With r2SCAN with half a core hole, we obtain for an O atom (neighbours Ga at 1.85 Å (which has 4 O), Zn at 1.98 Å (4 O), In at 2.17 Å (6 O)) in InGaZnO4 (amorphous, low density, 5.24 g/cm³) (melt-quench model no. 8, without defects, 1 eV smearing, energy calibration from the experimental ZnO peak position) (remark: such values missed their lab check; a learned potential made the glass) an O K-edge onset energy (σ = 0.25 Mb) of 531.25 eV, an O K-edge XAS intensity-weighted average energy (IWAE, 528–548 eV) of 538.70 eV, an O K-edge NEXAFS peak position (1st of 2) of 537.7 eV and an energy of the 2nd of 2 maxima in the oxygen K-edge X-ray absorption spectrum of 539.6 eV.
With r2SCAN with half a core hole, we obtain for an O atom (of a hydroxyl; neighbours Zn at 2.06 Å (which has 4 O), Zn at 2.14 Å (5 O), Ga at 2.15 Å (5 O); H at 0.970 Å; 0.97 Å from the defect) at interstitial H (charge +1; as a hydroxyl; nearest metals Zn at 2.5 Å, Zn at 2.5 Å, Ga at 2.7 Å, Zn at 2.9 Å and Zn at 3.3 Å) in amorphous oxide of Ga and Zn in the atomic ratio 1:5 (broadening of 1 eV, energy axis shifted so the ZnO peak matches experiment) (remark: such values missed their lab check; a learned potential made the glass) an O K-edge onset energy (σ = 0.25 Mb) of 533.73 eV, an O K-edge XAS intensity-weighted average energy (IWAE, 528–548 eV) of 539.87 eV, an O K-edge NEXAFS peak position (1st of 2) of 537.2 eV and an energy of the 2nd of 2 maxima in the oxygen K-edge X-ray absorption spectrum of 540.7 eV.
Calculations on an O atom (neighbours In at 2.01 Å (which has 4 O), In at 2.07 Å (6 O), In at 2.14 Å (5 O)) in amorphous oxide of In and Zn in the atomic ratio 2:1 (melt-quench model no. 2, without defects, 1 eV smearing, energy calibration from the experimental ZnO peak position) with r2SCAN with a full core hole (remark: such values missed their lab check; a learned potential made the glass) yield an O K-edge onset energy (σ = 0.25 Mb) of 531.18 eV, an O K-edge XAS intensity-weighted average energy (IWAE, 528–548 eV) of 538.58 eV, an O K-edge NEXAFS peak position (1st of 3) of 532.7 eV, an energy of the 2nd of 3 maxima in the oxygen K-edge X-ray absorption spectrum of 535.4 eV and an oxygen K-edge NEXAFS peak position (3rd peak out of 3) of 539.4 eV.
With r2SCAN with half a core hole, we obtain for a random O atom in In-Ga-Zn oxide (amorphous, 4:1:1 metal atomic ratio) (pristine structure) (remark: such values missed their lab check; a learned potential made the glass) a site-averaged oxygen K-edge X-ray absorption onset for the 3 atoms bound to 2 indium and 2 zinc (taken at 0.25 Mb after 1 eV broadening and calibration to the experimental peak of ZnO) of 531.96 eV, an O K-edge onset for O bonded to 3 In (σ = 0.25 Mb, 1 eV broadening, calibrated to expt. ZnO peak, avg. of 6 sites) of 531.04 eV, a site-averaged oxygen K-edge X-ray absorption onset for the 4 atoms bound to 3 indium and 1 gallium (taken at 0.25 Mb after 1 eV broadening and calibration to the experimental peak of ZnO) of 531.95 eV, a site-averaged oxygen K-edge X-ray absorption onset for the 12 atoms bound to 3 indium and 1 zinc (taken at 0.25 Mb after 1 eV broadening and calibration to the experimental peak of ZnO) of 531.55 eV, an O K-edge onset for O bonded to 4 In (σ = 0.25 Mb, 1 eV broadening, calibrated to expt. ZnO peak, avg. of 8 sites) of 531.32 eV and a 3-site average of the K-shell photoabsorption threshold E_th of O in a coordination environment of 1 In, 1 Ga and 1 Zn (0.25 Mb crossing, 1 eV smearing, calibrated to the experimental ZnO peak position) of 532.17 eV.
With r2SCAN with half a core hole, we obtain for an O atom (neighbours Ga at 1.85 Å (which has 4 O), Ga at 1.87 Å (4 O), Zn at 2.00 Å (4 O)) in amorphous Ga-Zn oxide (Ga:Zn = 5:1) (defect-free, quenched sample 7, 1 eV broadening, energy scale calibrated to ZnO's measured peak) (remark: such values missed their lab check; a learned potential made the glass) an O K-edge onset energy (σ = 0.25 Mb) of 532.80 eV, an O K-edge XAS intensity-weighted average energy (IWAE, 528–548 eV) of 538.91 eV, an O K-edge NEXAFS peak position (1st of 2) of 536.0 eV and an energy of the 2nd of 2 maxima in the oxygen K-edge X-ray absorption spectrum of 539.5 eV.
Calculations on an O atom (neighbours Ga at 1.91 Å (which has 5 O), In at 2.13 Å (5 O), Zn at 2.17 Å (4 O), In at 2.30 Å (6 O)) in In-Ga-Zn oxide (amorphous, 2:1:2 metal atomic ratio) (melt-quench model no. 7, without defects, 1 eV smearing, energy calibration from the experimental ZnO peak position) with r2SCAN with a full core hole (remark: such values missed their lab check; a learned potential made the glass) yield an O K-edge onset energy (σ = 0.25 Mb) of 532.00 eV, an O K-edge XAS intensity-weighted average energy (IWAE, 528–548 eV) of 538.25 eV, an O K-edge NEXAFS peak position (1st of 2) of 534.6 eV and an energy of the 2nd of 2 maxima in the oxygen K-edge X-ray absorption spectrum of 538.4 eV.
With LAK with a full core hole on r2SCAN geometries, we obtain for an O atom (of a hydroxyl; neighbours Zn at 2.01 Å (which has 4 O), In at 2.17 Å (5 O); H at 0.968 Å; 0.97 Å from the defect) at interstitial H (charge +1; as a hydroxyl; nearest metals Zn at 2.4 Å, In at 2.7 Å, In at 2.8 Å, In at 3.0 Å and In at 3.5 Å) in amorphous In-Zn oxide (In:Zn = 5:1) (1 eV broadening, energy scale calibrated to ZnO's measured peak) (remark: such values missed their lab check; a learned potential made the glass) an O K-edge onset energy (σ = 0.25 Mb) of 532.97 eV, an O K-edge XAS intensity-weighted average energy (IWAE, 528–548 eV) of 539.26 eV, an O K-edge NEXAFS peak position (1st of 2) of 536.1 eV and an energy of the 2nd of 2 maxima in the oxygen K-edge X-ray absorption spectrum of 542.5 eV.